Calculated properties

Calculations on Bi substituting for Sn in antiperovskite Yb3SnO (Pm-3m) (1 in 8) with r²SCAN yield a change in cell volume per atom of 0.184 %. With r²SCAN, we obtain for monoclinic Ga5 Hf1 Mg2 (C2/m, no. 12) (remark: doubtful) a D(E) averaged from about 0.4 eV below to about 0.4 eV above E_F of 0.336 states/eV per atom.